Computed values

compound  case  theory  remark  result
amorphous indium gallium oxide (1:2 In:Ga) with one O replaced by N  at an O site with original bond lengths of 1.81 and 1.86 Å (Ga–O) and 2.06 Å (In–O)  HSE06 (relaxed in HSE06)  a learned potential made the glass; not checked against measurements, and a related check on crystals missed; one site in one model  effective correlation energy U 0.49 eV
an interstitial O2 molecule in amorphous In-Ga-Zn oxide (In:Ga:Zn = 1:4:1)  at a site beside a void where it rests at charge 0 as a triplet O2 molecule, with O bonded to no metal, and O bonded to In at 2.62 Å  DD-PBE0  a learned potential made the glass; not checked against measurements, and a related check on crystals missed; one site in one model; includes a lasting rearrangement of the glass  effective correlation energy U 0.51 eV
nitrogen-on-oxygen substitutional defect in amorphous indium-gallium-zinc oxide (In:Ga:Zn molar ratio of 1:1:2)  at an O site with original bond lengths of 1.86 and 1.88 Å (Ga–O) and 1.99 Å (Zn–O)  DD-PBE0  a learned potential made the glass; not checked against measurements, and a related check on crystals missed; a single hole may be bound too weakly; one site in one model; includes a lasting rearrangement of the glass  effective correlation energy U 0.87 eV
an O vacancy near the interface of amorphous HfO2 on amorphous InGaZnO4  5.2 Å into the amorphous InGaZnO4 from interface 2, at a site bonded to 1 Ga + 2 In  TASK  one site in one model; includes a wider rearrangement of the stack; not converged with the cell's size; a lower structure may be missing; the same calculation in HSE06 missed its lab check  Hubbard U of the defect level, U_eff, with q = +1 as the middle charge state -1.91 eV
N on O's site in amorphous In-Ga-Zn oxide (In:Ga:Zn = 1:1:4)  at an O site originally bonded to Ga at 1.84 Å, Zn at 1.99 Å, In at 2.18 Å, Zn at 2.25 Å  DD-PBE0  a learned potential made the glass; not checked against measurements, and a related check on crystals missed; a single hole may be bound too weakly; one site in one model  effective correlation energy U 0.33 eV
amorphous gallium zinc oxide (5:1 Ga:Zn) with one O replaced by N  site: O, original bonds: O–Ga 1.79 Å, O–Ga 1.88 Å, O–Ga 1.91 Å  HSE06  a learned potential made the glass; not checked against measurements, and a related check on crystals missed; a single hole may be bound too weakly; one site in one model  effective correlation energy U 0.06 eV
an O vacancy near the interface of amorphous Al2O3 on amorphous In3GaZn2O8  0.4 Å into the amorphous Al2O3 from interface 2, at a site bonded to 2 Al + 2 Zn  TASK  one site in one model; a lower structure may be missing; the same calculation in HSE06 missed its lab check  Hubbard U of the defect level, U_eff, with q = +1 as the middle charge state -1.93 eV
substitutional nitrogen impurity (N_O) in amorphous Ga<sub>2</sub>O<sub>3</sub>  site: O, original bonds: O–Ga 1.81 Å, O–Ga 1.87 Å, O–Ga 1.92 Å  r²SCAN  a learned potential made the glass; not checked against measurements, and a related check on crystals missed; a single hole may be bound too weakly; one site in one model  effective correlation energy U 0.13 eV